crystal	symmetry	case	functional	remark	result
Ti₂TaNbC₃	No. 160	neutral Ti_Ta defect, 28-atom cell, from the pure elements	r2SCAN+SOC	doubtful: it includes the strain energy of another functional's geometry	formation energy E_f -0.53 eV
Ba₂SrSb₂	No. 164	Sn_Sb defect, 1 in 12	DFT (r2SCAN)	-	unit-cell parameter a 5.824 Å; c-axis lattice parameter 7.341 Å; average bond length at the dopant site (8 nearest neighbors) 3.586 Å; per-atom volume change ΔV/V0 0.103 %
ordered Hg₀.₅Zn₀.₅Te	No. 21	neutral V_Te defect (site 2 of 2), 24-atom cell	DFT (r2SCAN)	-	computed largest energy gap near the Fermi level 0.871 eV; computed HOMO-LUMO gap 0.871 eV
ordered PtSe₁.₇₅Te₀.₂₅	No. 156	As_Se defect (site 1 of 7), 1 in 21	DFT (LDA)	-	mean density of states in a window of roughly ±0.4 eV centred on EF 0.285 states/eV per atom